Calculated properties

Formula; Space group; Theory; Remark; Ca6S5–Ca6Se5 mixing energy (C2/m endmembers as reference) [meV atom⁻¹]
monoclinic Ca6SeS4; #12; LDA; doubtful: it includes the strain energy of another functional's geometry; 3.761
monoclinic Ca6Se3S2; #12; SCAN0; doubtful: it includes the strain energy of another functional's geometry; 6.777